## gaseous SbCl3(OMe2), name: trichloro(dimethyl ether)antimony
ωB97X-D3(BJ) results
max. bond angle Cl-Sb-O: 172 °